{"formula": "Cd-doped tetragonal (P42/nmc) ZrO2 with Cd on 6.25% of cation sites and compensating vacancies on 3.12% of O sites", "case": "stress-free, one quasi-random Zr30Cd2O62 cell", "xc": "r²SCAN", "remark": "the same calculation in r2SCAN+rVV10 missed its lab check", "energy relative to the polar orthorhombic Pca2_1 phase [meV per formula unit]": -6.0}
{"formula": "tetragonal polymorph of ZrO2 (P42/nmc) with tellurium replacing 3.12% of the host cations", "case": "stress-free, one quasi-random Zr31TeO64 cell", "xc": "r2SCAN+rVV10", "remark": "this method missed its lab check", "energy relative to the polar orthorhombic Pca2_1 phase [meV per formula unit]": 38.1}
{"formula": "Cr-doped m-Hf0.5Zr0.5O2 (P21/c), 6.25 cat% Cr, with 1.56% compensating O vacancies", "case": "stress-free, one quasi-random Hf15Zr15Cr2O63 cell", "xc": "r²SCAN", "remark": "not checked against measurements", "energy relative to the polar orthorhombic Pca2_1 phase [meV per formula unit]": -52.7}
{"formula": "orthorhombic antipolar HfO2 (space group No. 61, Pbca) containing lanthanum on 18.8% of its cation sites and charge-balancing oxygen vacancies on 4.69% of its O sites", "case": "stress-free, one quasi-random Hf26La6O61 cell", "xc": "HSE06 on r2SCAN+rVV10 geometries", "remark": "not checked against measurements; the polar phase is strongly distorted; the antipolar phase is strongly distorted", "energy relative to the polar orthorhombic Pca2_1 phase [meV per formula unit]": -22.9}
{"formula": "antipolar Pbca ZrO2 co-doped with 3.12% Al and 3.12% Y on the cation sublattice and charge-compensated by 1.56% vacancies on the O sublattice", "case": "stress-free, one quasi-random Zr30AlYO63 cell", "xc": "r²SCAN", "remark": "not checked against measurements", "energy relative to the polar orthorhombic Pca2_1 phase [meV per formula unit]": -6.3}
{"formula": "Ti:Hf0.5Zr0.5O2 in the non-polar Pbcn phase, 18.8% Ti on cation sites", "case": "stress-free, one quasi-random Hf13Zr13Ti6O64 cell", "xc": "HSE06 on r2SCAN+rVV10 geometries", "remark": "not checked against measurements", "energy relative to the polar orthorhombic Pca2_1 phase [meV per formula unit]": -38.8}
{"formula": "Sc,Ta co-doped antipolar orthorhombic Pbca ZrO2 with 3.12% Sc and 3.12% Ta on the cation sites", "case": "stress-free, one quasi-random Zr30ScTaO64 cell", "xc": "HSE06 on r2SCAN+rVV10 geometries", "remark": "not checked against measurements", "energy relative to the polar orthorhombic Pca2_1 phase [meV per formula unit]": -7.4}
{"formula": "antipolar orthorhombic (Pbca) ZrO2 with Sn on 12.5% of the cation sites", "case": "stress-free, one quasi-random Zr28Sn4O64 cell", "xc": "HSE06 on r2SCAN+rVV10 geometries", "remark": "not checked against measurements", "energy relative to the polar orthorhombic Pca2_1 phase [meV per formula unit]": 0.9}
{"formula": "P21/c monoclinic phase of ZrO2 with Gd dopants on 3.12% of cation sites and Ta co-dopants on 3.12%", "case": "stress-free, one quasi-random Zr30GdTaO64 cell", "xc": "HSE06 on r2SCAN+rVV10 geometries", "remark": "not checked against measurements", "energy relative to the polar orthorhombic Pca2_1 phase [meV per formula unit]": -57.0}
{"formula": "P21/c-phase HfO2 with 6.25% of the cation sites taken by Nb and 3.12% of the anion sites taken by N", "case": "stress-free, one quasi-random Hf30Nb2O62N2 cell", "xc": "r²SCAN", "remark": "not checked against measurements", "energy relative to the polar orthorhombic Pca2_1 phase [meV per formula unit]": -69.6}
{"formula": "non-polar orthorhombic (Pbcn) HfO2 with Al on 6.25% of the cation sites and compensating vacancies on 1.56% of the O sites, with the dopants filling adjacent cation planes in turn, normal to the polar phase's c axis", "case": "stress-free, Hf30Al2O63 cell", "xc": "HSE06 on r2SCAN+rVV10 geometries", "remark": "not checked against measurements", "energy relative to the polar orthorhombic Pca2_1 phase [meV per formula unit]": -7.4}
{"formula": "dual cation-doped m-Hf0.5Zr0.5O2 (P21/c) with La on 6.25% and Ge on 3.12% of cation sites and charge-compensating vacancies on 1.56% of O sites", "case": "stress-free, one quasi-random Zr15Hf14La2GeO63 cell", "xc": "HSE06 on r2SCAN+rVV10 geometries", "remark": "not checked against measurements", "energy relative to the polar orthorhombic Pca2_1 phase [meV per formula unit]": -35.8}
{"formula": "Si:HfO2 in the antipolar Pbca phase, 6.25 cation% Si", "case": "stress-free, one quasi-random Hf30Si2O64 cell", "xc": "r2SCAN+rVV10", "remark": "not checked against measurements", "energy relative to the polar orthorhombic Pca2_1 phase [meV per formula unit]": 11.7}
{"formula": "tetragonal (P42/nmc) Hf0.5Zr0.5O2 with Ba on 6.25% of the cation sites and compensating vacancies on 3.12% of the O sites", "case": "stress-free, one quasi-random Hf15Zr15Ba2O62 cell", "xc": "LDA", "remark": "the same calculation in r2SCAN+rVV10 missed its lab check; the tetragonal cell is distorted, and is tetragonal only on average", "energy relative to the polar orthorhombic Pca2_1 phase [meV per formula unit]": -14.8}
{"formula": "Ga/F co-doped Hf0.5Zr0.5O2 (antipolar o-phase, Pbca, 3.12% Ga on cation sites, 1.56% F on anion sites)", "case": "stress-free, one quasi-random Zr16Hf15GaO63F cell", "xc": "LDA", "remark": "not checked against measurements", "energy relative to the polar orthorhombic Pca2_1 phase [meV per formula unit]": -12.3}
{"formula": "monoclinic (P21/c) HfO2 with Sc on 6.25% of the cation sites and compensating vacancies on 1.56% of the O sites", "case": "stress-free, one quasi-random Hf30Sc2O63 cell", "xc": "r²SCAN", "remark": "not checked against measurements", "energy relative to the polar orthorhombic Pca2_1 phase [meV per formula unit]": -62.1}
{"formula": "tetragonal (P42/nmc) ZrO2:Sc,F with Sc at a cation-site fraction of 3.12% and F at an anion-site fraction of 1.56%", "case": "stress-free, one quasi-random Zr31ScO63F cell", "xc": "r2SCAN+rVV10", "remark": "this method missed its lab check", "energy relative to the polar orthorhombic Pca2_1 phase [meV per formula unit]": 32.2}
{"formula": "tetragonal P42/nmc phase of HfO2 with 12.5% of its cations replaced by Ce atoms clustered on adjacent sites", "case": "stress-free, Hf28Ce4O64 cell", "xc": "HSE06 on r2SCAN+rVV10 geometries", "remark": "the same calculation in r2SCAN+rVV10 missed its lab check; the tetragonal cell is distorted, and is tetragonal only on average", "energy relative to the polar orthorhombic Pca2_1 phase [meV per formula unit]": 48.7}
{"formula": "Co:HfO2 in the non-polar Pbcn phase, with Co on 3.12% of cation sites and compensating V_O on 1.56% of O sites", "case": "stress-free, one quasi-random Hf31CoO63 cell", "xc": "PBEsol", "remark": "not checked against measurements", "energy relative to the polar orthorhombic Pca2_1 phase [meV per formula unit]": 75.2}
{"formula": "t-phase (P42/nmc) HfO2 with Y and Ti dopants on 6.25% and 3.12% of the cation sites and compensating vacancies on 1.56% of the O sublattice", "case": "stress-free, one quasi-random Hf29Y2TiO63 cell", "xc": "r2SCAN+rVV10", "remark": "this method missed its lab check", "energy relative to the polar orthorhombic Pca2_1 phase [meV per formula unit]": 24.8}
{"formula": "Al-doped t-ZrO2 (P42/nmc) with 6.25% cation substitution, 1.56% charge-compensating and 3.12% uncompensated O vacancies per O site", "case": "stress-free, one quasi-random Zr30Al2O61 cell", "xc": "r²SCAN", "remark": "the same calculation in r2SCAN+rVV10 missed its lab check", "energy relative to the polar orthorhombic Pca2_1 phase [meV per formula unit]": 15.1}
{"formula": "P21/c monoclinic phase of HfO2 with Al dopants on 3.12% of cation sites and Ta co-dopants on 3.12%", "case": "stress-free, one quasi-random Hf30AlTaO64 cell", "xc": "HSE06 on r2SCAN+rVV10 geometries", "remark": "not checked against measurements", "energy relative to the polar orthorhombic Pca2_1 phase [meV per formula unit]": -72.4}
{"formula": "Er-doped tetragonal (P42/nmc) ZrO2 with Er on 12.5% of cation sites and compensating vacancies on 3.12% of O sites", "case": "stress-free, one quasi-random Zr28Er4O62 cell", "xc": "PBEsol", "remark": "the same calculation in r2SCAN+rVV10 missed its lab check; a more distorted form of the stress-free polar phase is lower", "energy relative to the polar orthorhombic Pca2_1 phase [meV per formula unit]": -46.7}
{"formula": "tetragonal (P42/nmc) ZrO2 with Y on 6.25% of the cation sites and compensating vacancies on 1.56% of the O sites, with the dopants filling adjacent cation planes in turn, normal to the polar phase's b axis", "case": "stress-free, Zr30Y2O63 cell", "xc": "PBEsol", "remark": "the same calculation in r2SCAN+rVV10 missed its lab check", "energy relative to the polar orthorhombic Pca2_1 phase [meV per formula unit]": 3.3}